According to DFT-LDA, Mg2GeSe4 (I-42m) has a static dielectric constant of 8.
At the r2SCAN meta-GGA level, Ra₂ScBiO₆ (Fm-3m, cubic) shows a static dielectric constant of 24.
According to DFT (PBEsol), K₄HgSb₂ (R-3m, rhombohedral) (remark: doubtful) has a static dielectric constant of 9.
According to r2SCAN meta-GGA, BiO₂ (C2/c, monoclinic) (+1% [001] uniaxial strain) has a static dielectric constant of 26.